r2SCAN meta-GGA run on GaN, pair made of a substitutional B impurity at the Ga site and a substitutional O impurity at the N site (B_Ga–O_N), global-minimum configuration found for each charge state (remark: not checked against measurements) finished: lowest principal value of the elastic dipole (positive if it expands the crystal) (charge +1, Fermi level at the valence band top) = -17.1 eV, middle principal value of the elastic dipole (positive if it expands the crystal) (charge +1, Fermi level at the valence band top) = -12.8 eV, highest principal value of the elastic dipole (positive if it expands the crystal) (charge +1, Fermi level at the valence band top) = -0.3 eV
r²SCAN with half a core hole run on low-density a-InGaZnO4 model with ρ = 5.53 g·cm⁻³, O atom (of a hydroxyl; neighbours Ga at 1.86 Å (which has 4 O), Ga at 1.90 Å (4 O); H at 1.033 Å; 1.03 Å from the defect) at interstitial H (charge +1; as a hydroxyl; nearest metals Ga at 2.3 Å, Ga at 2.3 Å, Zn at 2.5 Å, In at 2.9 Å and In at 3.0 Å) (remark: such values missed their lab check; a learned potential made the glass; includes a lasting rearrangement of the glass) finished: shift of the onset of the O K-edge absorption (relative to the same atom without the defect) = 1.46 eV, shift of the centroid of the O K-edge absorption (relative to the same atom without the defect) = 1.16 eV
PBE0-D3(BJ)//ωB97X-D3(BJ) run on gas-phase ion-pair formation e⁻ + LaCl2(NHMe) → LaCl2⁻ + NHMe⁺ (rearranged) + e⁻ (remark: not checked against measurements) finished: thermochemical threshold energy at 0 K = 8.77 eV
r²SCAN+rVV10 run on bare bixbyite In2O3(111), reaction HfCl4 → HfCl3* + Cl* (dissociative adsorption), lateral cell area of 1.78 nm² (remark: this method missed its lab check on barriers; a lower path may exist; other bonds change too) finished: activation barrier (from the start of the path) = 0.24 eV, transition-state energy (relative to the separated reactants) = -2.61 eV, reverse barrier = 0.21 eV
RPBE//rev-vdW-DF2 run on CCHCHCHO(ads) → CCHCHCO(ads) + H(ads) on the Ru(10-11) surface finished: activation barrier from the adsorbed reactant = 0.37 eV
ωB97M-V//ωB97X-D3(BJ) run on gaseous Sn(OH)⁻, triplet, anion of: hydroxotin (remark: the singlet is spin-contaminated, so the true gap is probably about twice this) finished: electronic energy of the singlet relative to the triplet = 0.16 eV
B2GP-PLYP-D3(BJ)//ωB97X-D3(BJ) run on gaseous CS, name: carbon monosulfide (remark: spin-contaminated) finished: vertical ionization energy = 11.52 eV, adiabatic ionization energy = 11.43 eV
r²SCAN+rVV10 run on glassy phosphosilicate network of composition Si32P4O74 with 0.125 P atoms per Si, reaction Si-O + HCl → Si-Cl + H-O of one molecule with one Si-O bond, after reaction at a typical 1.62 Å bond between the Si under attack (4 O neighbors) and the leaving O (2 Si neighbors, bond angle 141°) (remark: the glass is a bond-switching model; other bonds change too) finished: distance from the attacked Si to the leaving O = 3.56 Å, distance from the attacked Si to the molecule's Cl = 2.23 Å, distance from the molecule's Cl to the transferred H = 3.75 Å, distance from the leaving O to the transferred H = 0.97 Å
DFT (PBEsol) run on W/N/W sandwich with bcc (110) leads and an N coverage of 12.3 atoms/nm², stack given from the bottom upwards, close-packed rows aligned (remark: the same calculation in r2SCAN missed its lab check; an idealized interface) finished: work of separation (at the weakest cut) = 3.65 J/m²
HSE06 ΔSCF on r²SCAN geometries run on amorphous 2:1:1 indium-gallium-zinc oxide, O atom (of a hydroxyl; neighbours Zn at 2.01 Å (which has 4 O), In at 2.22 Å (6 O), In at 2.37 Å (7 O); H at 0.967 Å; 0.97 Å from the defect) at interstitial H (charge +1; as a hydroxyl; nearest metals Zn at 2.3 Å, In at 2.6 Å, In at 2.7 Å, In at 2.9 Å and In at 2.9 Å) (remark: a learned potential made the glass; without the cell's charged background, about 0.2 eV higher per unit of positive charge) finished: core-level O 1s binding-energy shift (relative to its element's mean in the defect-free film) = 1.78 eV
scalar-relativistic r²SCAN run on isolated neutral Sn–Xe diatomic system, lowest of the calculated electronic states finished: highest occupied orbital energy (2.4 Å apart) = -3.86 eV, highest occupied orbital energy (2.6 Å apart) = -3.93 eV, highest occupied orbital energy (2.8 Å apart) = -4.01 eV, highest occupied orbital energy (3 Å apart) = -4.08 eV, highest occupied orbital energy (3.25 Å apart) = -4.16 eV
PW6B95-D3(BJ)//ωB97X-D3(BJ) run on gas-phase protolysis Ru(C2H5)Cp(CO)2 + N2H4 → Ru(NH2NH)Cp(CO)2 + C2H6 (remark: the same calculation in ωB97M-V missed its lab check on activation energies) finished: activation enthalpy at 298 K (from separated reactants, singlet path) = 221.8 kJ/mol
DFT-LDA run on non-polar orthorhombic (Pbcn) HfO2 with Si on 6.25% of the cation sites, with the dopants filling adjacent cation planes in turn, normal to the polar phase's b axis, Hf30Si2O64 supercell, zero stress (remark: not checked against measurements) finished: shortest edge of the pseudocubic cell = 4.852 Å, middle edge of the pseudocubic cell = 5.087 Å, longest edge of the pseudocubic cell = 5.568 Å
HSE06 on r²SCAN+rVV10 geometries run on t-phase Hf0.5Zr0.5O2 (P42/nmc) with 3.12% Ca (cation-site basis) and 1.56% compensating O vacancies (O-site basis), Zr16Hf15CaO63 SQS supercell, one configuration, matched to the polar phase's (111) plane at -2% biaxial strain, own lowest-energy orientation (remark: the same calculation in r2SCAN+rVV10 missed its lab check; the tetragonal cell is distorted, and is tetragonal only on average) finished: energy relative to the polar Pca21 film = 11.0 meV per formula unit
B3LYP-D4/C-PCM with no outer waters run on [Fe(C3H4N2)(H2O)5]3+ cation in aqueous media, octahedral, sextet, ligand bound by 1 ring N, protonated at ring N; ligand, in any protonation state: imidazole finished: bond length from Fe to the ligand's ring N = 2.022 Å, shortest bond length from Fe to water = 2.051 Å, longest bond length from Fe to water = 2.088 Å
optB88-vdW//rev-vdW-DF2 run on MoO2Cl2* dissociation to MoOCl2* + O* on H/Mo(110) with 10.7 H atoms/nm², lateral cell area: 1.12 nm² (remark: the same calculation in rev-vdW-DF2 missed its lab check on clean surfaces' barriers; the layer rearranges into a higher form than its reference, and a lower one may exist) finished: energy of the transition state relative to the gas-phase reactant = -3.68 eV, energy of the transition state less that on the clean surface, both relative to the gas = 1.03 eV
LC-ωPBE-D3(BJ)/SMD//B3LYP-D4 run on aqueous cleavage of the Si-C bond of Si(OH)3-CH2OH (a cluster model of a low-k film, as made or after a plasma) by water, pure water, 3 explicit water molecules added, via the associative pathway (remark: this method missed its lab check; in ωB97M-V/SMD it lies below a neighboring minimum, so is no barrier from that side) finished: Gibbs energy of the first transition state relative to the separated reactants (Si-O forms and 2 H transfers, 25 °C) = 81.3 kJ/mol
r²SCAN+rVV10 run on 4H-SiC(0001), with one H on each top Si atom, after adsorbing 2.0 H per nm², 0.98 nm² cell (remark: a rebuilt layer, which a real surface needn't reach; from a provisional projection; on the hexagonally stacked one of this polytype's two terraces) finished: mean ICOHP of the intact back bonds to C before the modification (surface Si bonded to 1 H of the added atoms) = -7.13 eV, mean ICOHP of the intact back bonds to C after the modification (surface Si bonded to 1 H of the added atoms) = -7.27 eV
r²SCAN ΔSCF on r²SCAN+rVV10 geometries run on bare RuAl(110) surface, surface Ru atom (bonded to 6 Al and 4 Ru, and to Si of the adsorbate; 0.1 Å above the adsorbate-free surface's top heavy atom) beside intact adsorbed SiH3, at a coverage of 1.00/nm² (remark: its lab check passed, but had no case like this; partly dissociated, with a bond stretched by over 18%; at best metastable, as a reacted form is lower) finished: core-level Ru 3d5/2 binding-energy shift (relative to the substrate's own line) = 0.15 eV, initial-state part of the Ru 3d5/2 shift (relative to the substrate's own line) = 0.23 eV, final-state (screening) part of the Ru 3d5/2 shift (relative to the substrate's own line) = -0.08 eV
rev-vdW-DF2 run on adlayer of Cp on Ni/Si-terminated NiSi(010) (axes b < a < c), lateral cell area: 1.73 nm² (remark: not checked against measurements) finished: mean formation energy per adsorbate (0.6 per nm², against CH4(g) and H2(g)) = 4.12 eV, mean formation energy per adsorbate (1.2 per nm², against CH4(g) and H2(g)) = 4.24 eV, mean formation energy per adsorbate (1.7 per nm², against CH4(g) and H2(g)) = 4.30 eV, mean formation energy per adsorbate (2.3 per nm², against CH4(g) and H2(g)) = 4.45 eV, mean formation energy per adsorbate (2.9 per nm², against CH4(g) and H2(g)) = 4.69 eV, mean formation energy per adsorbate (3.5 per nm², against CH4(g) and H2(g)) = 4.94 eV
RPBE//rev-vdW-DF2 run on MoSi2(10-11) surface reaction SiH3N(CH3)2* → SiH2N(CH3)2* + H* (hexagonal crystal structure, Si-terminated slab) finished: energy of the transition state relative to the gas-phase reactant = 0.97 eV
r²SCAN+rVV10 run on Cu6 on F-terminated α-Al2O3(0001) (bridging F density 15.3 nm⁻²), most stable cluster geometry obtained, surface reaction not included (remark: this method missed its lab check) finished: binding energy per atom against isolated adatoms (positive if bound) = 2.02 eV, energy per atom relative to the bulk metal = 1.97 eV, binding energy per atom against free atoms (positive if bound) = 2.17 eV, energy to split into adsorbed clusters of 4 and 2 atoms = 3.03 eV, energy to split into adsorbed clusters of 3 and 3 atoms = 3.97 eV
r²SCAN-D4//ωB97X-D3(BJ) run on gas-phase ion-pair formation e⁻ + SeCl(OMe) → Se(OMe)⁺ + Cl⁻ + e⁻ (remark: not checked against measurements) finished: thermochemical threshold energy at 0 K = 7.77 eV
DD-r²SCAN run on beta-Si3N4, pair made of a substitutional Ge impurity at the Si site and a Si vacancy (Ge_Si–V_Si), global-minimum configuration found for each charge state (remark: the supercell may bias an open shell's anisotropy; not checked against measurements) finished: slope of the formation energy with tensile biaxial strain in the (001) plane (charge -1, Fermi level at the valence band top) = -5 meV/%, slope of the formation energy with tensile strain under uniaxial stress along [100] (charge -1, Fermi level at the valence band top, minimum over orientations) = -57 meV/%, slope of the formation energy with tensile strain under uniaxial stress along [100] (charge -1, Fermi level at the valence band top, maximum over orientations) = 107 meV/%
DFT-LDA run on wurtzite Al0.67Sc0.33N doped with 16.7% B on the cation sites, (0001) film, in-plane biaxial strain +2%, a single quasi-random Al24Sc16B8N48 configuration (remark: the same calculation in r2SCAN+rVV10 missed its lab check) finished: optical permittivity perpendicular to c = 5.80, optical permittivity along c = 6.03
PBE0-D3(BJ) run on gas-phase reaction BH2(NEt2) → BH2 + NEt2 finished: B-N distance to the leaving ligand in the reactant = 1.384 Å, total Wiberg-Mayer bond order to the leaving ligand = 1.46, relaxed force constant of the bond that breaks = 687 N/m, Bader charge on the leaving ligand in the reactant = -0.68 e, electronic dissociation energy to unrelaxed fragments = 578 kJ/mol
binary-encounter-Bethe (BEB) theory on Hartree-Fock orbitals with an ωB97M-V threshold run on gaseous SeI2, name: selenium diiodide (remark: not checked against measurements) finished: total electron-impact ionization cross section at 10 eV = 0.401 Å², total electron-impact ionization cross section at 12 eV = 1.73 Å², total electron-impact ionization cross section at 15 eV = 4.48 Å², total electron-impact ionization cross section at 20 eV = 8.27 Å², total electron-impact ionization cross section at 30 eV = 12.3 Å², total electron-impact ionization cross section at 50 eV = 14.5 Å²
r²SCAN+rVV10 run on Si(100)-(2×1), with one NH2 and one H on each dimer, and every NH2 on the same side of the row, band of the Si-H stretch of SiH bonded to three Si (3 modes per cell) at the reacting site before the step N-H* + HfCl4 → N-HfCl3* + HCl, 1.2 nm² cell finished: harmonic wavenumber of the band's lowest mode = 2122 cm-1, harmonic wavenumber of the band's highest mode = 2127 cm-1
transition-state theory on HSE06-D3(BJ)//r²SCAN+rVV10 run on methylated amorphous SiO2 (a model of SiOCH), with 2.8 Si-CH3 and 1.4 OH per nm², reaction O-H* + MoOCl4 → O-MoOCl3* + HCl, 1.45 nm² cell, gas at 10 Pa (remark: r2SCAN+rVV10 missed its lab check on sticking probabilities; one patch of a glass that a learned potential made; the slab may have a lower form) finished: Arrhenius activation energy of the reaction from the adsorbed state (250 °C) = 0.60 eV, log10 of the rate constant of the reaction from the adsorbed state in s⁻¹ (250 °C) = 6.9, log10 of the reverse rate constant in s⁻¹ (250 °C) = 8.5, log10 of the reaction probability per collision (250 °C) = -3.0
r²SCAN with a full core hole run on amorphous In-Zn oxide (In:Zn = 1:1), O atom (neighbours Zn at 1.98 Å (which has 4 O), Zn at 1.99 Å (4 O), In at 2.12 Å (6 O), In at 2.38 Å (6 O)), defect-free, quenched sample 3, 1 eV broadening, energy scale calibrated to ZnO's measured peak (remark: such values missed their lab check; a learned potential made the glass) finished: onset of the O K-edge absorption (where the cross-section reaches 0.25 Mb) = 531.84 eV, centroid of the O K-edge absorption (over 528 to 548 eV) = 538.30 eV, peak energy of the O K-edge absorption (1st of 2 peaks) = 533.9 eV, peak energy of the O K-edge absorption (2nd of 2 peaks) = 538.4 eV
r²SCAN+rVV10 + SOC run on substitutional Rh on the W site in freestanding 2H-WSe2 monolayer (remark: such values missed their lab check) finished: transition level above valence band (0/-1) = 0.93 eV, transition level below conduction band (0/-1) = 0.48 eV, transition level relative to the vacuum level (0/-1) = -4.15 eV, transition level above valence band (-1/-2) = 1.90 eV, transition level below conduction band (-1/-2) = -0.49 eV, transition level relative to the vacuum level (-1/-2) = -3.19 eV
r²SCAN on r²SCAN+rVV10 geometries run on amorphous SiOCN (hydrogen content 11 at.%, cell composition Si40O40N18C10H14), one HF molecule, at one cell's bottleneck, in a ring of 12 Si, 1 C, 5 N and 6 O atoms, centred 2.33 Å from the nearest atom of the undisturbed glass, closest contact H to H 1.78 Å (remark: not checked against measurements; the glass is a bond-switching model; for the intact gas, which may also react with the glass; one of the path's saddles is unconfirmed, so the barrier may be too low) finished: barrier to permeation (highest point of the easiest path through the glass, relative to the free gas) = -0.07 eV, barrier to diffusion (highest point of the easiest path through the glass, relative to the lowest site) = 0.63 eV